## monoclinic ZrO2, Cl_O, charge 0, spin 1/2, on the O site with 3 Zr at a mean 2.09 Å, about C1 symmetry, nucleus: Zr with 6 O at 2.10 to 2.27 Å and 1 Cl at 2.44 Å, with the most spin
r2SCAN on HSE06 geometries results
remark: not checked against measurements
quadrupolar coupling constant of ⁹¹Zr: -22.5 MHz